Simulation summary

| Compound | Symmetry | Functional | Result |
|---|---|---|---|
| RbSrAu2Sb2 | P-6m2 | DFT (r2SCAN) | electrical resistivity due to phonon scattering at 300 K in the direction of highest conductivity, calculated with r²SCAN 20.11 micro-ohm cm; ratio of the largest to the smallest principal resistivity calculated with r2SCAN 32.68; r2SCAN electron-phonon resistivity at 77 K in the Ziman approximation 6.46 micro-ohm cm; r2SCAN phonon-limited TCR at 300 K 0.34 % per K; Drude momentum relaxation time at T = 300 K calculated with r²SCAN 13.3 fs; r2SCAN plasma frequency 3.52 eV |
| AuCu3-type ThSn3 | Pm-3m | DFT (r2SCAN) | electrical resistivity due to phonon scattering at 300 K in the direction of highest conductivity, calculated with r²SCAN 17.80 micro-ohm cm; ratio of the largest to the smallest principal resistivity calculated with r2SCAN 1; r2SCAN electron-phonon resistivity at 77 K in the Ziman approximation 3.95 micro-ohm cm; r2SCAN phonon-limited TCR at 300 K 0.34 % per K; Drude momentum relaxation time at T = 300 K calculated with r²SCAN 5.1 fs; r2SCAN plasma frequency 7.34 eV |
| Ti2BeAlB | Amm2 | DFT (r2SCAN) | electrical resistivity due to phonon scattering at 300 K in the direction of highest conductivity, calculated with r²SCAN 15.71 micro-ohm cm; ratio of the largest to the smallest principal resistivity calculated with r2SCAN 2.22; r2SCAN electron-phonon resistivity at 77 K in the Ziman approximation 1.57 micro-ohm cm; temperature coefficient of the phonon-limited resistivity at 300 K 0.45 % per K; Drude momentum relaxation time at T = 300 K calculated with r²SCAN 19.8 fs; r2SCAN plasma frequency 3.40 eV |
| LiPdIn2 | Fm-3m | DFT (r2SCAN) | electrical resistivity due to phonon scattering at 300 K in the direction of highest conductivity, calculated with r²SCAN 9.59 micro-ohm cm; ratio of the largest to the smallest principal resistivity calculated with r2SCAN 1; r2SCAN electron-phonon resistivity at 77 K in the Ziman approximation 1.96 micro-ohm cm; r2SCAN phonon-limited TCR at 300 K 0.35 % per K; electron mean free time in the Drude model at 300 K 10.3 fs; r2SCAN plasma frequency 7.03 eV |